DFT results

| Crystal | Symmetry | System | Theory | Remark | Result |
|---|---|---|---|---|---|
| Ca₃Cl₂Cu₂O₄ | I4/mmm | -2% biaxial strain in the (100) plane | rev-vdW-DF2 | - | electronic DOS in a window of about ±0.4 eV centered on the Fermi energy 0.144 states/eV per atom |
| S₆Se₄Sn₄V | P3m1 | - | r2SCAN+rVV10 | - | electronic DOS in a window of about ±0.4 eV centered on the Fermi energy 0.205 states/eV per atom; spin polarisation near the Fermi level 70.60 %; largest atomic spin magnetic moment 1.622 μB |
| O₂Pb | Pnma | +3% uniaxial strain along [010] | DFT (PBEsol) | doubtful: the average over energy may be far from the value at the Fermi level itself, and can even change the other way | electronic DOS in a window of about ±0.4 eV centered on the Fermi energy 0.562 states/eV per atom |
| Mo3TiSe4Te4 | Pm | - | hybrid DFT (HSE06) | - | electronic DOS in a window of about ±0.4 eV centered on the Fermi energy 0.188 states/eV per atom |
| ordered Ta₀.₅Nb₀.₅Ir₅ | C2/m | - | SCAN+rVV10 | - | electronic DOS in a window of about ±0.4 eV centered on the Fermi energy 0.611 states/eV per atom |
| Ru2VO6 | P42/mnm | on the lattice of Ta2VO6 | HISS | - | electronic DOS in a window of about ±0.4 eV centered on the Fermi energy 0.216 states/eV per atom |
| C₄MoSi₂Zr | P3m1 | P3m1 order with 10% unlike pairs | hybrid DFT (HSE06) | doubtful: the average over energy may be far from the value at the Fermi level itself, and can even change the other way | electronic DOS in a window of about ±0.4 eV centered on the Fermi energy 0.225 states/eV per atom |
| Cu₂FeNi₉ | P4/mmm | -2.4% uniaxial strain along [001] | DFT (PBEsol) | - | electronic DOS in a window of about ±0.4 eV centered on the Fermi energy 1.180 states/eV per atom; spin polarisation near the Fermi level -49.00 %; largest atomic spin magnetic moment 2.710 μB; strain energy per atom 2.810 meV atom⁻¹; axial stress under uniaxial loading (tensile positive) -3.451 GPa |